DFT results

Formula & Space group & System & Functional & Remark & Result \\
\hline
ordered LiCdP$_{0.5}$Sb$_{0.5}$ & #160 & - & SevenNet-0 (machine-learned potential) & - & elastic constant C44 17.53 GPa; Poisson's ratio (Hill average) 0.333; longitudinal speed of sound in a polycrystal 3.562 km/s; transverse speed of sound in a polycrystal 1.781 km/s; elastic Debye temperature 211.3 K \\
Pd$_{5}$Rh & #123 & -3% equibiaxial strain in (100), other strain components zero & DFT-PBEsol & - & density of states within about 0.2 eV of the Fermi level 1.833 states/eV per atom; energy relative to the unstrained cell 43.02 meV/atom; mean in-plane stress, positive in tension -17.48 GPa \\
AlBiO$_{3}$ & #148 & - & DFT (LDA) & - & formation energy -2.43 eV/atom \\
AsBiSb$_{2}$Sn$_{2}$Zn$_{2}$ & #5 & - & SevenNet-l3i5 (machine-learned potential) & - & volume 31.7 Å³/atom \\
Ta2Sn2S7Se & P3m1 & -0.75% uniaxial strain along [11-20] & rVV10 & - & density of states within about 0.4 eV of the Fermi level 0.344 states/eV per atom; energy relative to the unstrained cell 0.425 meV/atom; uniaxial stress, positive in tension -0.884 GPa \\
AuAsS & Pnma & - & r2SCAN+D4 & - & density of states within about 0.4 eV of the Fermi level 0.102 states/eV per atom \\
LaBr2 & R3m & -1.2% biaxial strain in the (0001) plane & rVV10 & - & calculated band gap 0.00 eV \\
C$_{2}$GaSeTi$_{4}$ & #187 & - & SevenNet-l3i5 (machine-learned potential) & - & lowest optical phonon at the zone centre (negative if imaginary) 81.93 cm⁻¹ \\
MoPd$_{4}$ & #166 & +0.75% equibiaxial strain in (0001) & DFT (r2SCAN) & - & lattice constant a 2.784 Å; lattice constant c 33.78 Å; density 11.46 g/cm³; mean distance to the nearest neighbour 2.747 Å; shortest distance from Mo to its first shell of neighbours 2.723 Å; longest distance from Mo to its first shell of neighbours 2.784 Å \\
MnGa4 & Im-3m & +2% biaxial strain in the (111) plane, other dimensions held & DFT (r2SCAN) & - & mean distance to the nearest neighbour 2.438 Å; shortest distance from Ga to its first shell of neighbours 2.413 Å; longest distance from Ga to its first shell of neighbours 2.456 Å \\
HfNbSn & #139 & - & PBEsol+DMFT & - & largest lasting moment of a d shell in the paramagnet 0.079 μB; largest instantaneous moment of a d shell 1.721 μB; mass enhancement of the quasiparticles 1.062 \\
BiInNb$_{6}$ & #200 & - & DFT (r2SCAN) & - & density of states within about 0.2 eV of the Fermi level 1.293 states/eV per atom \\
Mo$_{3}$SSe$_{3}$Te$_{2}$ & #156 & fixed Zr$_{3}$SSe$_{3}$Te$_{2}$ cell & HSE12s & - & largest spin moment on one atom 2.184 μB \\
tetragonal SiS2 & I-42d & - & DFT-PBEsol & - & calculated band gap 2.90 eV \\
NbAgRu & P63/mmc & on the lattice of NbCuAg & MACE-MPA-0 (machine-learned potential) & - & lowest optical phonon at the zone centre (negative if imaginary) -54.61 cm⁻¹ \\
Pb$_{5}$Pt$_{6}$Sn & #155 & -2.25% equibiaxial strain in (0001) & PET-MAD-S 1.6 (machine-learned potential) & without LO-TO splitting & highest zone-center phonon frequency 169 cm-1 \\
AgO$_{2}$Pd & #194 & - & hybrid DFT (HSE06) & - & density of states within about 0.2 eV of the Fermi level 0.583 states/eV per atom \\
Mg$_{2}$O$_{4}$Pd & #65 & - & PBEsol+DMFT & - & largest lasting moment of a d shell in the paramagnet 0.000 μB; largest instantaneous moment of a d shell 1.098 μB \\
ordered Ta$_{0.5}$Nb$_{0.5}$Co$_{3}$ & #225 & +1% equibiaxial strain in (110) & DFT-PBEsol & - & calculated band gap 0.00 eV \\
CoCuTa$_{10}$ & #12 & - & DFT (r2SCAN) & - & net magnetic moment 0.08 μB/atom \\
NbPd$_{6}$Zn & #123 & - & DFT (r2SCAN) & - & resistivity from phonons at 300 K (in the basal plane) 14.67 μΩ cm; resistivity from phonons at 300 K (along c) 35.94 μΩ cm; electron-phonon coupling constant λ 0.200; electrons' mean free path at 300 K 15.89 nm \\
PbSn$_{5}$Te$_{6}$ & #12 & - & SG4 & - & calculated band gap 0.00 eV \\
BaMgBiH & P4/nmm & - & DFT (r2SCAN) & - & calculated band gap 1.09 eV \\
RbK2P & Fm-3m & - & BEEF-vdW & without LO-TO splitting & highest zone-center phonon frequency 122 cm-1 \\
ordered Mg$_{0.6}$Zn$_{0.4}$O & #166 & - & PBEsol+U & - & hole mass (harmonic mean over directions) 1.216 m_e \\
Bi$_{2}$La$_{3}$Sb & #164 & - & hybrid DFT (HSE06) & - & formation energy -1.38 eV/atom \\
C$_{4}$Si$_{2}$TiW & #156 & - & PET-OMAD-S (machine-learned potential) & - & formation energy 0.03 eV/atom \\
LiNa$_{5}$O$_{6}$ & #155 & - & r2SCAN+D3(BJ)-ATM & - & formation energy -1.19 eV/atom \\
ordered In$_{0.25}$Al$_{0.25}$Ga$_{0.5}$P$_{0.25}$Sb$_{0.75}$ & #8 & - & hybrid DFT (HSE06) & - & volume 28.1 Å³/atom \\
SnHgS2 & R-3m & - & hybrid DFT (HSE06) & doubtful: it relaxed to a cell whose proportions differ from the given one's by over 8% & calculated smallest direct gap 0.999 eV; hole mass (harmonic mean over directions) 0.633 m_e \\
GeInS$_{3}$ & #12 & -3% equibiaxial strain in (001), other strain components zero & r2SCAN+D3(BJ) & - & calculated band gap 1.26 eV \\
AlAs$_{3}$Ga$_{2}$ & #36 & - & r2SCAN+D3(BJ) & doubtful: it includes the strain energy of another functional's geometry & formation energy -0.49 eV/atom \\